Calculated properties

Task: estimate the PBE result for Pb2ZrHfO6 in #25 (+0.8% [001] uniaxial strain).
Answer: largest O–ligand distance in the first coordination shell 2.112 Å and average transverse strain -0.223 %

Q: What does r2SCAN give for LuInTa2O8 in #3 (ε_biax = -1.5% in the (001) plane)?
A: The largest O–ligand distance in the first coordination shell is 2.150 Å and the out-of-plane strain normal to (001) is 1.231 %.

Task: estimate the PBEsol result for Y2GeSiO7 in #8 (ε_biax = +1% in the (001) plane).
Answer: largest O–ligand distance in the first coordination shell 1.758 Å and out-of-plane strain normal to (001) -1.186 %

Q: What does PBE give for NaCaAsO4 in #62 (ε_biax = +1.5% in the (001) plane)?
A: The largest O–ligand distance in the first coordination shell is 1.731 Å and the out-of-plane strain normal to (001) is -1.065 %.

Q: What does PBE give for BiGaO3 in #12 (+1.6% [001] uniaxial strain)?
A: The largest O–ligand distance in the first coordination shell is 2.126 Å and the average transverse strain is -0.432 %.

Task: estimate the PBE result for Ga3AlO6 in #8 (ε_biax = +0.5% in the (100) plane).
Answer: largest O–ligand distance in the first coordination shell 2.107 Å and out-of-plane strain normal to (100) -0.567 %

Task: estimate the LDA result for ZnTiWO6 in #8 (+1% [100] uniaxial strain).
Answer: largest O–ligand distance in the first coordination shell 2.147 Å and average transverse strain -0.314 %

Task: estimate the r2SCAN result for Nb2O5 in Pmmn (+1.5% biaxial strain in the (010) plane).
Answer: largest O–ligand distance in the first coordination shell 2.179 Å and out-of-plane strain normal to (010) -1.197 %

Task: estimate the r2SCAN result for MgCd2Zn3O6 in #8 (at 10 gigapascals).
Answer: largest O–ligand distance in the first coordination shell 2.172 Å and volumetric change -6.521 %

Task: estimate the PBEsol result for Pb2ZrSnO6 in #8 (ε_biax = +1.2% in the (001) plane).
Answer: largest O–ligand distance in the first coordination shell 2.223 Å and out-of-plane strain normal to (001) -1.007 %

Task: estimate the PBEsol result for Mg2GaAl3O8 in #8 (+2.4% [010] uniaxial strain).
Answer: largest O–ligand distance in the first coordination shell 2.058 Å and average transverse strain -0.877 %

Q: What does PBEsol give for NaLiMo2O4 in C2/m (+0.8% biaxial strain in the (100) plane)?
A: The largest O–ligand distance in the first coordination shell is 2.407 Å and the out-of-plane strain normal to (100) is -0.462 %.

Task: estimate the PBE result for TaNbO5 in #6 (-1.5% [100] uniaxial strain).
Answer: largest O–ligand distance in the first coordination shell 2.211 Å and average transverse strain 0.464 %

Task: estimate the PBEsol result for TiSiO4 in #3 (ε_biax = -1.5% in the (001) plane).
Answer: largest O–ligand distance in the first coordination shell 1.812 Å

Task: estimate the r2SCAN result for Ba2SrTi3O9 in #65 (+0.8% [100] uniaxial strain).
Answer: largest O–ligand distance in the first coordination shell 2.014 Å and average transverse strain -0.178 %

Q: What does PBEsol give for baddeleyite-type TiO2 (ε_biax = -1.6% in the (001) plane)?
A: The largest O–ligand distance in the first coordination shell is 2.139 Å and the out-of-plane strain normal to (001) is 1.317 %.

Task: estimate the PBEsol result for Ag2GeO2 in #15 (+1% [001] uniaxial strain).
Answer: largest O–ligand distance in the first coordination shell 2.218 Å and average transverse strain -0.174 %

Q: What does PBEsol give for HfTi3O8 in #3 (+1% [001] uniaxial strain)?
A: The largest O–ligand distance in the first coordination shell is 2.151 Å and the average transverse strain is -0.309 %.

Task: estimate the r2SCAN result for NbTi3O8 in #10 (ε_biax = +1% in the (010) plane).
Answer: largest O–ligand distance in the first coordination shell 2.032 Å and out-of-plane strain normal to (010) -0.679 %

Task: estimate the PBEsol result for MgCu2O3 in Pmmn (+1.5% biaxial strain in the (001) plane).
Answer: largest O–ligand distance in the first coordination shell 2.141 Å and out-of-plane strain normal to (001) -1.349 %

Task: estimate the PBEsol result for BaSrZr2O6 in #38.
Answer: largest O–ligand distance in the first coordination shell 2.107 Å

Q: What does PBEsol give for CuGaO2 in Pna21 (-1.5% biaxial strain in the (100) plane)?
A: The largest O–ligand distance in the first coordination shell is 1.942 Å and the out-of-plane strain normal to (100) is 1.953 %.

Q: What does PBE give for TiVP4O14 in #1 (ε_biax = +1% in the (001) plane)?
A: The largest O–ligand distance in the first coordination shell is 1.627 Å and the out-of-plane strain normal to (001) is -1.049 %.

Q: What does PBE+D3(BJ) give for CdSn5O6 in #8 (+1.5% [100] uniaxial strain)?
A: The largest O–ligand distance in the first coordination shell is 2.334 Å and the average transverse strain is -0.216 %.